{"compound": "BaTi5O11", "space_group": "P21/c", "system": "interstitial O", "method": "r2SCAN with HSE06 band edges", "remark": "further charges may be stable", "emission linewidth at 300 K for hole capture by the -2 charge state [eV]": 0.66}
{"compound": "BaGeOF4", "space_group": "Pbcm", "system": "F vacancy, site 8e at 0.32 0.58 0.52", "method": "r2SCAN with HSE06 band edges", "remark": "further charges may be stable", "zero-phonon line for hole capture in charge state -1 [eV]": 3.95, "E_rel (h⁺ capture at q = -1) [eV]": 2.10, "average phonon energy ⟨ħω⟩ for hole trapping at a defect of charge -1 [meV]": 47, "lower bound on the HR factor for hole capture at charge -1": 45.1, "classical activation barrier to radiationless hole capture at a centre of charge -1 [eV]": 0.41, "emission peak energy for radiative hole capture in charge state -1 [eV]": 1.85}
{"compound": "Mg2TeSe", "space_group": "Cm", "system": "Pm substituting for Mg, site 2a at 0.75 0 0.21", "method": "r2SCAN+rVV10 with HSE06 band edges", "remark": "further charges may be stable", "emission linewidth at 300 K for hole capture by the 0 charge state [eV]": 0.42}
{"compound": "full-Heusler Pd2MnSn (100)", "system": "half a plane of Pd termination above MnSn", "method": "r²SCAN", "E_vac − EF [eV]": 4.41}